Computed values

r²SCAN gives monoclinic Li2ZrO3 (space group C2/c) a calculated density of 4.19 g/cm³, an energy above the lowest-energy combination of other phases of -18 meV per atom and an atomisation energy per atom of 5.85 eV per atom. When Li2ZrO3 (C2/c) is measured, the density is 4150 kg/m³ (298 K, theoretical density). r²SCAN+rVV10 gives SrCaMgP2 (space group Cmc21) a calculated density of 2.89 g/cm³, an energy above the lowest-energy combination of other phases of -21 meV per atom and an atomisation energy per atom of 3.90 eV per atom. r²SCAN predicts that AgCuHgSiTe4 (space group I-4) has a calculated density of 6.37 g/cm³, an energy above the lowest-energy combination of other phases of 2 meV per atom and an atomisation energy per atom of 2.76 eV per atom. r²SCAN predicts that orthorhombic NaHf4N5 (space group Immm) has a calculated density of 11.45 g/cm³, an energy above the lowest-energy combination of other phases of 33 meV per atom, an atomisation energy per atom of 6.78 eV per atom and an electronic DOS g(EF) of 0.16 per eV per atom. r²SCAN gives hexagonal YCo3Ga2 (space group P6/mmm) a calculated density of 7.57 g/cm³, an energy above the lowest-energy combination of other phases of 76 meV per atom, an atomisation energy per atom of 4.31 eV per atom and an electronic DOS g(EF) of 0.56 per eV per atom. r²SCAN gives Sc4C3 (space group I-43d) a calculated density of 3.84 g/cm³, an energy above the lowest-energy combination of other phases of -46 meV per atom and an atomisation energy per atom of 6.21 eV per atom. r²SCAN predicts that monoclinic Cs4RuO5 (space group C2) has a calculated density of 5.04 g/cm³, an energy above the lowest-energy combination of other phases of -12 meV per atom and an atomisation energy per atom of 3.77 eV per atom. r²SCAN predicts that monoclinic Sc2Hf3N4 (space group C2/m) has a calculated density of 9.82 g/cm³, an energy above the lowest-energy combination of other phases of 79 meV per atom, an atomisation energy per atom of 6.96 eV per atom and an electronic DOS g(EF) of 0.34 per eV per atom. r²SCAN gives tetragonal Cu2GaAlTe4 (space group I-4) a calculated density of 5.57 g/cm³, an energy above the lowest-energy combination of other phases of 1 meV per atom and an atomisation energy per atom of 3.30 eV per atom. HSE gives monoclinic Pb3Dy14S24 (space group C2) a calculated density of 6.87 g/cm³ and an energy above the lowest-energy combination of other phases of 64 meV per atom. r²SCAN gives double perovskite La2NiMnO6 (space group P21/c) a calculated density of 6.99 g/cm³, an energy above the lowest-energy combination of other phases of -45 meV per atom and an atomisation energy per atom of 6.12 eV per atom. r²SCAN gives orthorhombic Y4Ga3Ge (space group Pmm2) a calculated density of 5.62 g/cm³, an energy above the lowest-energy combination of other phases of -1 meV per atom, an atomisation energy per atom of 4.45 eV per atom and an electronic DOS g(EF) of 0.50 per eV per atom. r²SCAN+D4 predicts that monoclinic GeSiTe3 (space group P21/c) has a calculated density of 4.80 g/cm³ and an energy above the lowest-energy combination of other phases of 53 meV per atom. r²SCAN gives triclinic Hf3SnO8 (space group P-1) a calculated density of 9.30 g/cm³, an energy above the lowest-energy combination of other phases of 41 meV per atom and an atomisation energy per atom of 7.03 eV per atom. r²SCAN gives monoclinic Co7Al3 (space group C2/m) a calculated density of 7.17 g/cm³, an energy above the lowest-energy combination of other phases of 34 meV per atom, an atomisation energy per atom of 4.67 eV per atom and an electronic DOS g(EF) of 0.51 per eV per atom. r²SCAN gives trigonal LaTiSbO6 (space group P312) a calculated density of 5.48 g/cm³, an energy above the lowest-energy combination of other phases of 8 meV per atom and an atomisation energy per atom of 5.98 eV per atom.